Compound  Symmetry  System  Functional  Remark  Result  expt.
CaY₄Rh₅(110) surface  P4/mmm  9.6 Å thick  HSE12s  -  N(E) within ~0.2 eV of EF 0.451 states/eV per atom  -
NbV₂(101̄0) surface  P6₃/mmc  4.4 Å thick  WC  -  work function Φ 3.6 eV  -
SrMg₂Rh₂  I4/mmm  neutral rhodium vacancy, relative to the pure elements, supercell of 25 atoms  r²SCAN  -  defect formation enthalpy ΔHf 0.7 eV  -
Cs₅HF₄(110) surface  I4/m  20.1 Å thick  HSE12s  -  calculated VBM–CBM gap 3.1 eV  -
In4GaAs5  R3m  (11-20) surface, 6.4 Å film  r²SCAN  -  VBM depth below vacuum 5.2 eV  -
Sc₃Pt₂  -  (10-10) film, thickness ≈ 12 Å, Ag substituted for the outermost Pt  vdW-DF3-opt2  -  N(E) within ~0.2 eV of EF 0.948 states/eV per atom  -
V₄CP₂N  P3̄m1  -  PBEsol+DMFT  -  max. long-lived d moment (PM state) 0.230 μB; largest instantaneous d-shell magnetic moment 1.819 μB  -
Sc₂CuGa₃(112̄0) surface  P3m1  6.3 Å thick  r²SCAN  -  calculated VBM–CBM gap 0.0 eV  -
Cu₂P  P4/nmm  -  r²SCAN  -  length of lattice vector a 3.666 angstrom; lattice constant c 5.711 angstrom; ρ 6.840 g cm⁻³; mean NN distance 2.320 angstrom; shortest interatomic distance d_min 2.278 angstrom  Cu2P (phase not stated): density = 6.4 g/cm³
SrTiF6  R-3m  -  HSE06  -  calculated VBM–CBM gap 6.7 eV  -
ScTl₂BiS₄  P2/m  sulfur-site selenium (6-fold site), site fraction 1/16  optB88-vdW  doubtful: it includes the strain energy of another functional's geometry  ΔE_sub 0.4 eV  -
Pt3Pd13  Amm2  neutral He interstitial, 32-atom cell, Pd-rich  MACE-MPA-0 (machine-learned potential)  -  defect formation enthalpy ΔHf 0.1 eV  -
La2O  P4/mmm  (110) surface, 12.8 Å film  r²SCAN  -  mean NN distance 2.537 angstrom; geometric slab thickness excluding atomic radii 10.63 angstrom; shortest interatomic distance d_min 2.430 angstrom  -
CdHg₂SeTe₂(100) surface  Imm2  9.0 Å thick  LDA  doubtful: it includes the strain energy of another functional's geometry  surface energy per unit area 0.3 J/m²  -
ordered PtSe₁.₈Te₀.₂  P1  neutral selenium vacancy (site 2 of 9), relative to the pure elements, supercell of 30 atoms  LDA  doubtful: it includes the strain energy of another functional's geometry  defect formation enthalpy ΔHf 2.5 eV  -
HfUN₂  P4/mmm  -  PBEsol  -  calculated VBM–CBM gap 0.0 eV  -
Ag2SbF8  C2/m  -  BEEF-vdW  -  N(E) within ~0.4 eV of EF 0.241 states/eV per atom  -
KScSe₂(112̄0) surface  R3m  9.8 Å thick  PBEsol  -  conduction band minimum below the vacuum level 3.0 eV  -
Ba₂CoPtO₆  I4/mmm  platinum-site tungsten, site fraction 1/4  PBEsol  not the ground state  N(E) within ~0.4 eV of EF 0.513 states/eV per atom; spin polarization near the Fermi level -70.56 %; net spin magnetic moment per cell 18 μB; maximum local spin moment 2.764 μB  -
PtAg₂Cu₄  R3m  -  r²SCAN  -  atomic volume 14 Å³ per atom  -
Ba3MoO6  C2/m  Pb substituting for Ba (6-fold site), 1 in 12  HSE06  -  calculated width of the largest electronic gap close to EF 2.422 eV; calculated electronic gap between occupied and empty levels 2.422 eV  -
LaPdIn₄Ga₂  P4/mmm  neutral interstitial hydrogen atom, relative to the pure elements, supercell of 32 atoms  r²SCAN  doubtful: a label or description may not fit the structure that was computed  defect formation enthalpy ΔHf 0.7 eV  -
Ca₂In₂Bi₃(110) surface  C2/m  8.7 Å thick  r²SCAN  -  surface energy per unit area 0.5 J/m²  -
ScZrZn₂  P4/mmm  -  SCAN+rVV10  -  calculated VBM–CBM gap 0.0 eV  -